Simulation summary

With ωB97X-D3(BJ), we obtain for the transition state for conversion of RuCl4 and CH3OH into Ru(CH3O)Cl3 and HCl by homogeneous vapor-phase protonolysis (singlet path) a breaking ruthenium–chlorine bond distance of 2.49 Å, a MBO of the breaking Ru–Cl bond of 0.58, a breaking hydrogen–oxygen bond distance of 1.23 Å, a MBO of the breaking H–O bond of 0.37, an incipient Ru–O bond distance of 1.87 Å and a Mayer bond index for the forming Ru-O bond of 0.75.
With ωB97X-D3(BJ), we obtain for the homogeneous gas reaction RuCl4 + H → RuCl3 + HCl (abstraction by H) (remark: a ground state's spin is unsure) a d(Ru-Cl) for the reacting bond of reactant 1 of 2.16 Å, a BO_Mayer(Ru–Cl) of the reacting bond in reactant 1 of 1.10 and a Hirshfeld charge q_Ru in reactant 1 of 0.51 e.
With ωB97X-D3(BJ), we obtain for gaseous RuCl⁺ (quintet, cation of: ruthenium monochloride) a Ru–Cl distance of 2.138 Å.
With ωB97X-D3(BJ), we obtain for gaseous RuCl(CO)⁺ (triplet, cation of: carbonylchlororuthenium) a Ru–Cl distance of 2.144 Å, a Ru–C distance of 1.878 Å and a θ(C–Ru–Cl) of 93 deg.